Computed values

crystal & space group & system & functional & work function [eV] \\
\hline
full-Heusler Fe$_2$VAl(331) surface & - & no spin & GGA-PBEsol & 4.44 \\
La$_5$Sb$_4$Te(103) surface & Immm, no. 71 & - & r²SCAN & 3.35 \\
NdPt$_2$AlSi(103) surface & P4/nmm, no. 129 & - & r²SCAN & 3.98 \\
MgNi$_2$P(100) surface & Pnma, no. 62 & no spin & r²SCAN & 3.31 \\
Hf$_3$InN(011) surface & Cmcm, no. 63 & - & r²SCAN & 3.77 \\
HfTa$_2$C$_2$(001) surface & Immm, no. 71 & - & r²SCAN & 2.77 \\
L12 LuPd$_3$(111) surface & - & - & r²SCAN & 4.22 \\
Sc3Bi2Te & P-3m1 & (10-12) surface & r²SCAN & 3.58 \\
Pd$_3$Ge(100) surface & I4/mcm, no. 140 & - & RPBE & 4.22 \\
W$_3$Si$_4$(103) surface & I4/mmm, no. 139 & - & r²SCAN & 4.98 \\
Zr$_5$ZnSb$_3$(21$\bar{3}$0) surface & P6$_3$/mcm, no. 193 & - & r²SCAN & 3.92 \\
NiAs-type VP & P63/mmc & (10-12) surface & r²SCAN+rVV10 & 4.49 \\